Q: What does r2SCAN+U+rVV10 give for tetragonal Mn2KCs2Br7 (No. 139)?
A: The formation energy is -1.7 eV/atom.

Task: estimate the r2SCAN+U result for triclinic PuPbLi2Cl8 (No. 2).
Answer: formation energy -1.8 eV/atom

Task: estimate the r2SCAN result for tetragonal Cu4RuZr5 (No. 123).
Answer: formation energy -0.2 eV/atom

Task: estimate the r2SCAN result for trigonal K2HfP2O8 (No. 147).
Answer: formation energy -2.8 eV/atom

Q: What does r2SCAN+U give for orthorhombic CoRbCs2F6 (No. 71)?
A: The formation energy is -2.8 eV/atom.

Task: estimate the r2SCAN result for rhombohedral Np3DyCs2O12 (No. 166).
Answer: formation energy -3.0 eV/atom

Task: estimate the r2SCAN+rVV10 result for hexagonal LuCsTe2 (No. 194).
Answer: formation energy -1.6 eV/atom

Q: What does r2SCAN+rVV10 give for triclinic Pr10C4Br15 (No. 2)?
A: The formation energy is -1.7 eV/atom.

Task: estimate the r2SCAN result for orthorhombic Zn3Au (No. 59).
Answer: formation energy -0.2 eV/atom
Experimentally, Zn3Au (Pm-3n) has a formation enthalpy of -93.8 kJ/mol (298 K).

Task: estimate the r2SCAN result for orthorhombic Ni6Ca3Sb5 (No. 59).
Answer: formation energy -0.5 eV/atom

Q: What does r2SCAN give for orthorhombic SnMnMgS4 (No. 74)?
A: The formation energy is -1.0 eV/atom.

Task: estimate the r2SCAN result for monoclinic MoTaTi3 (No. 12).
Answer: formation energy 0.0 eV/atom

Q: What does r2SCAN give for MgCu3 (P63/mmc)?
A: The formation energy is 0.0 eV/atom.

Q: What does r2SCAN give for Y5RuSn2 (Pnma)?
A: The formation energy is -0.7 eV/atom.

Task: estimate the r2SCAN result for orthorhombic Ni3Co3Ti2 (No. 47).
Answer: formation energy -0.3 eV/atom

Q: What does r2SCAN+U give for orthorhombic AlFeMg14O16 (No. 47)?
A: The formation energy is -2.9 eV/atom.

Q: What does r2SCAN give for monoclinic NpRb3F7 (No. 8)?
A: The formation energy is -3.5 eV/atom.

Task: estimate the r2SCAN+rVV10 result for triclinic CH3NH3C4H5O6 (No. 1).
Answer: formation energy -0.7 eV/atom

Task: estimate the r2SCAN result for trigonal NpScBaO6 (No. 163).
Answer: formation energy -3.2 eV/atom

Q: What does r2SCAN give for trigonal Sr10O25P6 (No. 143)?
A: The formation energy is -3.1 eV/atom.

Task: estimate the r2SCAN result for monoclinic Na2AsS2 (No. 12).
Answer: formation energy -0.9 eV/atom

Q: What does r2SCAN+rVV10 give for tetragonal Hg2GePo4 (No. 82)?
A: The formation energy is 0.0 eV/atom.

Q: What does r2SCAN give for Rb3PuO4 (P2/c)?
A: The formation energy is -2.3 eV/atom.

Task: estimate the r2SCAN result for LaCo5Ga7 (Imm2).
Answer: formation energy -0.3 eV/atom

Q: What does r2SCAN give for monoclinic Au6Pd2Y (No. 12)?
A: The formation energy is -0.4 eV/atom.

Q: What does r2SCAN give for Y2PdAu3Ge4 (P-4m2)?
A: The formation energy is -0.6 eV/atom.

Task: estimate the r2SCAN+rVV10 result for BaLaAuS3 (Pnma).
Answer: formation energy -1.9 eV/atom

Q: What does r2SCAN give for rhombohedral ordered Sr0.75Ca0.25Si2 (No. 155)?
A: The formation energy is -0.4 eV/atom.

Q: What does r2SCAN+rVV10 give for monoclinic C8H16HgN6S2 (No. 15)?
A: The formation energy is -0.1 eV/atom.

Q: What does r2SCAN give for monoclinic Be2MgF6 (No. 15)?
A: The formation energy is -3.6 eV/atom.

Q: What does r2SCAN give for tetragonal PdCoLaAs2 (No. 129)?
A: The formation energy is -0.9 eV/atom.

Task: estimate the r2SCAN result for orthorhombic Rh2Sc7Se2 (No. 44).
Answer: formation energy -1.1 eV/atom